DFT results

3C-CSi, O replacing C next to a vacant Si site (O_{C}–Va_{Si}), 3C polytype, charge +1, spin 3/2, about C3v symmetry, nucleus: Si with 4 C at 1.84 to 1.89 Å, 1.84 Å from the atom with the most spin, mean of 6 alike | DD-PBE0 on HSE06 geometries (remark: a state with opposed spins is lower; not HSE06's ground state; the isotropic part lacks core polarization) | ²⁹Si Fermi contact term: 10.1 MHz | anisotropic part b of the silicon-29 hyperfine interaction (where A∥ = a + 2b): 0.18 MHz
amorphous In-Zn mixed oxide with a molar In-to-Zn ratio of 1:5, O atom (bonded to 2 In and 2 Zn; 3.29 Å from the defect) at interstitial H (charge -1; as H on metal; nearest metals Zn at 1.7 Å, Zn at 1.7 Å, In at 2.7 Å, In at 3.0 Å and Zn at 3.0 Å) | HSE06 on r2SCAN geometries (remark: such values missed their lab check; a learned potential made the glass; usually not the lowest form at this charge) | oxygen-17 quadrupolar coupling C_Q: 2.44 MHz